Simulation summary

| Compound | Space group | System | Method | Remark | Result |
|---|---|---|---|---|---|
| tetragonal Au1 Cu1 La1 Sn2 | P4/nmm | - | GGA-PBEsol | - | mean distance to the nearest neighbour 2.755 Å; lattice constant a 4.567 Å; lattice constant c 10.61 Å; mean distance from Sn to its 4 nearest neighbours 2.652 Å |
| monoclinic K2 O6 Ti1 Zr1 | P2/m | superlattice with a 2 + 2 repeat | HSE | - | formation energy -2.5 eV per atom |
| orthorhombic As1 Mg2 P1 Sr1 | Cmme | superlattice with a 2 + 2 repeat | HSE | - | density 3.432 g/cm³; mean distance to the nearest neighbour 2.765 Å; lattice constant a 5.935 Å; lattice constant b 13.31 Å; lattice constant c 11.86 Å; mean distance from P to its 4 nearest neighbours 2.580 Å |
| tetragonal Au2 Ga1 | I4/mmm | - | AM05 | - | density of states within about 0.4 eV of the Fermi level 0.293 states/eV per atom |
| rhombohedral Al1 La4 Zn2 | R-3m | - | TM | doubtful: it includes the strain energy of another functional's geometry | formation energy -0.2 eV per atom |
| monoclinic Cu1 Pd1 Se2 Te2 | P2 | superlattice with a 2 + 2 repeat | GGA-PBEsol | - | elastic Debye temperature 221.1 K |
| Ge1 Ni3 Te2 | - | 2D sheet, 180°-twisted bilayer, Te-on-Te stacking | MS-B86bl | - | density of states within about 0.2 eV of the Fermi level 0.513 states/eV per atom |
| Hf3Nb3Si2 | R32 | 1 + 1 superlattice | MVS | - | density of states within about 0.4 eV of the Fermi level 1.070 states/eV per atom |
| MnCu4ZnAl2 | P4/mmm | - | PBEsol+DMFT | - | largest lasting moment of a d shell in the paramagnet 3.111 μB; largest instantaneous moment of a d shell 3.335 μB |
| tetragonal Cr1 Fe1 Ir6 | P4/mmm | superlattice with a 1 + 1 repeat | GGA-PBEsol | - | magnetic moment 0.5 μB per atom |
| tetragonal In1 Sb1 | P4/nmm | - | HSE | - | density of states within about 0.4 eV of the Fermi level 0.257 states/eV per atom |
| Zr2CN | Pmmn | 2 + 2 superlattice | PET-MAD-S 1.6 (machine-learned potential) | - | shear modulus (Hill average) 158.2 GPa; Young's modulus (Hill average) 381.9 GPa; Poisson's ratio (Hill average) 0.207; longitudinal speed of sound in a polycrystal 7.898 km/s; transverse speed of sound in a polycrystal 4.802 km/s; elastic Debye temperature 678.5 K |